When the band of the bend of OH bonded to Si (mixed with the Si-O stretch of OH bonded to Si; motion of the slab's own bonds; the lower in wavenumber of 2 such; one mode per cell) at the reacting site before the step O-SiMe3* + MoO2Cl2 → O-MoO2Cl* + SiMe3Cl (earlier: SiMe3(NMe2) binds at O-H and loses NMe2 as HNMe2) on α-cristobalite SiO2(101) with 4.9 single silanols per nm² (1.6 nm² cell) is calculated with PBEsol (remark: not checked against measurements), the infrared intensity I⊥ (per cell, field perpendicular to the surface plane) is 6.7 km/mol. We ran rev-vdW-DF2 on the band of the Si-O stretch of OH bonded to Si (5 modes per cell) at the reacting site before the step O-H* + MoO2Cl2 → O-MoO2Cl* + HCl on Si(111), with one OH on each top Si atom (1.2 nm² cell) (remark: not checked against measurements; an idealized termination) and found that its infrared intensity I⊥ (per cell, field perpendicular to the surface plane) is 190 km/mol. We ran PBEsol on the band of the rock of CH3 bonded to Si (mixed with the torsion of OH bonded to Si; the 3rd highest in wavenumber of 3 such; 3 modes per cell) at the reacting site after the step O-H* + SiMe3(NMe2) → O-SiMe3* + HNMe2 on β-Si3N4(0001) with 6.0 OH and 6.0 NH per nm² (1.5 nm² cell) (remark: not checked against measurements; the product may have lower forms; less sure, as it couples to atoms that were held; rough, from few k-points) and found that its IR intensity per cell summed over both in-plane directions is 150 km/mol. We ran r²SCAN+rVV10 on the band of the O-H stretch of OH bonded to Hf (one mode per cell) at the reacting site before the step O-H* + O-MoO2Cl* → (O)2MoO2* + HCl (earlier: MoO2Cl2 binds at O-H and loses Cl as HCl) on hydroxylated m-HfO2(-111) surface (OH coverage: 2.3 nm⁻² terminal, 2.3 nm⁻² bridging) (slab model with a cell area of 1.3 nm²) (remark: not checked against measurements; other bonds also changed, which the equation doesn't show) and found that its infrared intensity I⊥ (per cell, field perpendicular to the surface plane) is 11 km/mol.